* MgSnSSe (space group P63mc), in the CdSnSSe lattice: DD-RSH-CAM onset of strong absorption (10 per μm) 2.885 eV, reflectance at 589 nm 21.95 %, refractive index at 589 nm 2.763, extinction coefficient at 589 nm 0.000, refractive index at 193 nm 1.935, extinction coefficient at 193 nm 1.301